Formula, Symmetry, System, Functional, Remark, Result
loss of one ligand from Al(N(CH3)2)3* to form Al(N(CH3)2)2* and N(CH3)2* on aluminum/cobalt-terminated CoAl(110), -, -, RPBE//rev-vdW-DF2, "the program warned about an electronic state; the barrier may be far too high, as the path may not begin at the reactant's lowest pose", activation barrier from the adsorbed reactant 0.65 eV; energy of the transition state relative to the gas-phase reactant -0.03 eV
reaction Al(EtCp)I2* → AlI2* + (EtCp)* on Al/Ir-terminated IrAl(110), -, -, rev-vdW-DF2, this method puts whole depositions too far uphill, reaction energy (each species adsorbed separately) 0.17 eV
Si-terminated Mo3Si(110) slab with W substituted at one Si site 3.2 Å below the surface, -, -, BEEF-vdW on rescaled rev-vdW-DF2 geometries, the same calculation in rev-vdW-DF2 missed its lab check on pure metals, "substitution energy (W taken from solid W, Si returned to solid Si) 2.11 eV"
monoclinic (P21/c) HfO2 with Ce on 6.25% of the cation sites, -, "clamped to the polar phase's (111) plane at +2% biaxial strain, in its own lowest orientation, one quasi-random Hf30Ce2O64 cell", r2SCAN, not checked against measurements, shortest edge of the pseudocubic cell 4.979 Å; middle edge of the pseudocubic cell 5.139 Å; longest edge of the pseudocubic cell 5.334 Å
gaseous Zr(CF3)Cl3, -, name: trichloro(trifluoromethyl)zirconium, ωB97M-V//ωB97X-D3(BJ), -, F 2p share of the orbital emptied by vertical ionization 39 %; C 2p share of the orbital emptied by vertical ionization 22 %; Zr 4d share of the orbital emptied by vertical ionization 16 %; C 2s share of the orbital emptied by vertical ionization 10 %; Cl 3p share of the orbital emptied by vertical ionization 4 %; share of the orbital emptied by vertical ionization that lies outside the free atoms' occupied shells 4 %
"Ru(EtCp)2 adsorbed on 4H-SiC(0001), with one H on each top Si atom", -, molecularly adsorbed at 1.02 per nm², RPBE-D3//r2SCAN+rVV10, not checked against measurements, adsorption energy (negative if bound) -0.64 eV
osmium, "P6_3/mmc, #194", Co solute, optB86b-vdW on r2SCAN geometries, the same calculation in r2SCAN missed its lab check on differences between solutes, "equilibrium activation energy of diffusion by vacancies, from its most stable site 5.89 eV"
the reactant complex of the gas-phase reaction Hf(CH3O)(MeCp)2(CH3) + Si(OH)(NH2)3 → Hf(OSi(NH2)3)(CH3O)(MeCp)2 + CH4, -, singlet; second reactant: a molecular model of a silanol on nitride; surface modeled: silicon nitride, ωB97X-D3(BJ), -, H-C distance (bond that the reaction forms) 3.24 Å; H-C Mayer bond order (bond that the reaction forms) 0.00
Rh in place of one Ir atom 2.2 Å below the Ir(111) surface, -, -, rev-vdW-DF2, this method missed its lab check on pure metals, "substitution energy (Rh taken from solid Rh, Ir returned to solid Ir) -0.13 eV; segregation energy (from the like site 4.4 Å deep, negative if this site is favored) -0.04 eV"
amorphous Ga2O3, -, "O atom (neighbours Ga at 1.82 Å (which has 5 O), Ga at 1.84 Å (4 O), Ga at 1.89 Å (4 O); 3.07 Å from the defect) at an O vacancy (charge +2; the missing O was bonded to 3 Ga; nearest metals Ga at 2.2 Å, Ga at 2.4 Å, Ga at 2.7 Å, Ga at 3.4 Å and Ga at 3.5 Å)", r2SCAN with a full core hole, such values missed their lab check; a learned potential made the glass, shift of the onset of the O K-edge absorption (relative to the same atom without the defect) -0.15 eV; shift of the centroid of the O K-edge absorption (relative to the same atom without the defect) -0.03 eV
the gas-phase dissociative ionization e⁻ + SiCl(OSiH3) → Si(OSiH3)⁺ + Cl + 2 e⁻, -, -, r2SCAN-D4//ωB97X-D3(BJ), not checked against measurements, thermochemical threshold energy at 0 K 11.06 eV
ScNi4As2 (scandium nickel arsenide), "P4_2/mnm, #136", structure optimized with r2SCAN, HSE06 + Boltzmann transport with a constant mean free path, the same calculation in r2SCAN missed its lab check; the mean Hall coefficient's sign depends on the scattering that is assumed; so anisotropic that a polycrystal's value can lie far from the mean, ordinary weak-field Hall coefficient at 295 K (negative if electron-like) (field along a) -2.77 ×10⁻¹⁰ m³/C; ordinary weak-field Hall coefficient at 295 K (negative if electron-like) (field along c) -3.26 ×10⁻¹⁰ m³/C; ordinary weak-field Hall coefficient at 295 K (negative if electron-like) (averaged over directions) -2.94 ×10⁻¹⁰ m³/C